Simulation summary

At the vdW-DF2 level, Rb2NbO3F [I4mm] (remark: without LO-TO splitting) shows a top zone-centre optical mode of 733 cm-1.

According to PET-OMat-S (machine-learned potential), Cs2F5ORbTa [No. 107] (remark: without LO-TO splitting) has a top zone-centre optical mode of 814 cm-1.

At the MACE-MPA-0 (machine-learned potential) level, Al2STe [No. 123] (remark: without LO-TO splitting) shows a top zone-centre optical mode of 247 cm-1.

At the r2SCAN+D3(BJ) level, C26H26Br2N2O3 [P-1] (remark: without LO-TO splitting) shows a top zone-centre optical mode of 3270 cm-1.

According to PET-OMat-S (machine-learned potential), Co8Ge3Mn4Si [No. 166] (remark: without LO-TO splitting) has a top zone-centre optical mode of 315 cm-1.

According to MACE-MPA-0 (machine-learned potential), Ba3Bi2S7 [No. 139] (remark: without LO-TO splitting) has a top zone-centre optical mode of 332 cm-1.

At the MEAM (force field) level, Ni5Ti [No. 65] (remark: without LO-TO splitting) shows a top zone-centre optical mode of 342 cm-1.

According to r²SCAN, Bi2O6U [No. 164] (biaxially strained by +3% in the (0001) plane, cell otherwise fixed) (remark: without LO-TO splitting) has a top zone-centre optical mode of 630 cm-1.

At the PET-OMAD-S+D3(BJ) (machine-learned potential) level, Ti4SnS10 [C2/m] (remark: without LO-TO splitting) shows a top zone-centre optical mode of 383 cm-1.

According to PET-OMAD-S (machine-learned potential), AlPt2SiZn4 [No. 187] (remark: without LO-TO splitting) has a top zone-centre optical mode of 382 cm-1.

At the PET-OMat-S (machine-learned potential) level, Ni2Pd4TaV [No. 21] (remark: without LO-TO splitting) shows a top zone-centre optical mode of 230 cm-1.

According to PBEsol, AgCoCuIr [No. 25] (remark: without LO-TO splitting) has a top zone-centre optical mode of 256 cm-1.

At the MACE-MPA-0 (machine-learned potential) level, Ag4AlZn5 [No. 123] (remark: without LO-TO splitting) shows a top zone-centre optical mode of 207 cm-1.

According to MACE-MPA-0 (machine-learned potential), Fe2PtCo3Ir2 [Pmmm] (remark: without LO-TO splitting) has a top zone-centre optical mode of 227 cm-1.

At the rVV10 level, InPd6V [No. 123] (remark: without LO-TO splitting) shows a top zone-centre optical mode of 216 cm-1.

At the CHGNet 0.3.0 (machine-learned potential) level, FeO6Sc2Sr [No. 148] (remark: without LO-TO splitting) shows a top zone-centre optical mode of 568 cm-1.